Computed values

compound, symmetry, system, functional, result
Ca2BaSe3, "P-3m1, No. 164", calculated at 600 K, r2SCAN+rVV10, lattice thermal conductivity (k_L) 2.4 W/(m K); lattice thermal conductivity κ_l in the absence of isotopic disorder 2.4 W/(m K); phonon thermal conductivity for a grain size of 100 nm 1.9 W/(m K); thermal diffusivity due to phonons 1.7 mm²/s; C_V/V 1.42 MJ/(m³ K); heat-capacity-weighted anharmonic linewidth (% of frequency) 2.8
CuCo2As2O8, "P-1, No. 2", calculated at 600 K, r2SCAN+U, lattice thermal conductivity along the a axis 4.4 W/(m K); lattice thermal conductivity along the b axis 3.7 W/(m K); lattice thermal conductivity κ_l in the c direction 3.2 W/(m K)
TaMnMg2O6, "P1, No. 1", calculated at 600 K, r2SCAN+U, lattice thermal conductivity (k_L) 3.6 W/(m K); lattice thermal conductivity κ_l in the absence of isotopic disorder 3.6 W/(m K); phonon thermal conductivity for a grain size of 100 nm 2.8 W/(m K); thermal diffusivity due to phonons 1.0 mm²/s; C_V/V 3.60 MJ/(m³ K); heat-capacity-weighted anharmonic linewidth (% of frequency) 4.1
ordered W0.875Mo0.125Se2, "P-6m2, No. 187", calculated at 600 K, r2SCAN+rVV10, lattice thermal conductivity (k_L) 16 W/(m K); lattice thermal conductivity κ_l in the absence of isotopic disorder 16 W/(m K); phonon thermal conductivity for a grain size of 100 nm 8.5 W/(m K); thermal diffusivity due to phonons 8.1 mm²/s; C_V/V 1.96 MJ/(m³ K); heat-capacity-weighted anharmonic linewidth (% of frequency) 0.50